* (101)-oriented SiO2 in the alpha-cristobalite phase with 4.9 surface F atoms per nm², etch step (*O)3SiF + HF(g) → (*O)2SiF2 + *OH (HF breaking the Si-O back bond), lateral cell size: 1.63 nm²: r²SCAN+rVV10 Si-F distance at the transition state (a bond that the reaction forms) 1.85 Å, O-H distance at the transition state (a bond that the reaction forms) 1.14 Å, fluorine–hydrogen separation in the transition state for the bond that breaks 1.22 Å, silicon–oxygen separation in the transition state for the bond that breaks 1.78 Å, transition-state imaginary frequency ν‡ (lower limit) 650 1/cm
* Si(111):Cl with one Cl per top Si, etch step F(g) → F (on its neighbour Si), with the surface's Si-Si parted (the first reaction of F• near the Si-Si back bond of (*Si)2SiCl2; once the site has reacted with 1 Cl2), in-plane supercell area: 1.15 nm2: r²SCAN+rVV10 (remark: an adsorbed atom starts beneath the surface; includes the strain of a crowded layer; its electronic state is in doubt; the etchant has already bound at the start; the saddle may be that of another motion) Si-F separation at the saddle point (bond formed in the reaction) 1.89 Å, ν_imag of the transition state (lower bound) 131 1/cm
* Si0.5Ge0.5(100)-(2×1), with one H on each dimer atom, etch step (*Ge)(*GeH)(*Si)SiH + HF(g) → (*Ge)(*GeH)SiHF + *SiH (HF breaking the Si-Si back bond), at the Si that starts bonded to H at 1.49, Si at 2.36, Ge at 2.40 and Ge at 2.45 Å, whose 2.36 Å bond breaks, 1.22 nm² cell: r²SCAN+rVV10 (remark: one random arrangement of the alloy) Si-F distance at the transition state (a bond that the reaction forms) 2.01 Å, Si-H distance at the transition state (a bond that the reaction forms) 1.69 Å, fluorine–hydrogen separation in the transition state for the bond that breaks 1.33 Å, TS bond distance of the Si–Si bond cleaved in the reaction 2.67 Å, transition-state imaginary frequency ν‡ (lower limit) 843 1/cm
* amorphous Si2N2O with NH2, OH and NH surface densities of 1.7, 3.4 and 3.4 nm⁻², respectively, etch step (*NH)2(*O)SiF + HF(g) + H2O(g) → (*NH)2SiF2 + *OH + H2O(g) (HF breaking the Si-O back bond, with H2O as the proton's relay), Si site with initial bond lengths Si–F 1.59 Å, Si–O 1.64 Å, Si–N 1.69 and 1.71 Å, 1.64 Å bond cleaved, 1.18 nm² cell: r²SCAN+rVV10 (remark: one patch of a glass that a learned potential made; one site of one small amorphous model; the surface is metastable, as it has a lower form) Si-F distance at the transition state (a bond that the reaction forms) 1.72 Å, O-H distance at the transition state (a bond that the reaction forms, shorter of two) 1.07 Å, O-H distance at the transition state (a bond that the reaction forms, longer of two) 1.92 Å, fluorine–hydrogen separation in the transition state for the bond that breaks 1.30 Å, oxygen–hydrogen separation in the transition state for the bond that breaks 1.01 Å, silicon–oxygen separation in the transition state for the bond that breaks 1.89 Å
* Si3N4(0001) (β phase) covered by NH2 at 6.0 per nm² and NH at 6.0 per nm², etch step (*N)2(*NH)Si(NH2) + HF(g) → (*N)2SiF(NH2)···*NH2 (HF adding across the Si-N back bond (to *NH)), in-plane supercell area: 1.50 nm2: r²SCAN+rVV10 (remark: the saddle covers only part of the step) Si-F separation at the saddle point (bond formed in the reaction) 2.25 Å, N-H separation at the saddle point (bond formed in the reaction) 1.03 Å, interatomic F-H distance in the activated complex (bond cleaved by the reaction) 1.65 Å, ν_imag of the transition state (lower bound) 270 1/cm